Q: What does r²SCAN+rVV10 give for the reaction O-[C6H11]* + HfCl4 → O-HfCl3* + [C6H11]Cl at a full inhibitor layer of 3-hexyne (bound by hexyne + H* → C6H11*; 2.5 per nm²), less one molecule per cell, on a-HfO2 with a surface OH coverage of 6.7 per nm² (lateral cell area: 1.19 nm²) (remark: one patch of a glass that a learned potential made)?
A: The reacting C-Cl distance at the transition state is 3.71 Å, the reacting Hf-O distance at the transition state is 1.97 Å, the reacting C-O distance at the transition state is 2.51 Å and the reacting Hf-Cl distance at the transition state is 2.38 Å.